F impurity at the (10-12) symmetric tilt boundary with [1-210] tilt axis in hexagonal close-packed Ru, one solute per 0.69 nm² of boundary area / r2SCAN (remark: not checked against measurements) / free-surface segregation energy from a substitutional site in bulk Ru (negative if bound) (solute at its most stable site on either fracture surface): -5.54 eV
Ta at the Ru(0001)/TiN(111) coincidence interface with Ti-terminated TiN, 1 solute per 1.01 nm², 16:13 surface unit cell match, twist angle 13.9°, TiN strain 0.3% and 0.3% / r2SCAN (remark: not checked against measurements; an idealized interface, with no sites tried inside the TiN; the conductor would break within itself first) / free-surface segregation energy from a substitutional site in bulk Ru (negative if bound) (solute on the TiN fracture surface): 2.81 eV
Mg at the coincidence interface between Ru(0001) and β-Si3N4(0001), 1 solute per 1.58 nm², 25:3 surface unit cell match, twist angle 30°, Si3N4 strain 2.6% and 2.6% / r2SCAN (remark: not checked against measurements; an idealized interface, with no sites tried inside the Si3N4) / free-surface segregation energy from a substitutional site in bulk Ru (negative if bound) (solute on the Ru fracture surface): -1.89 eV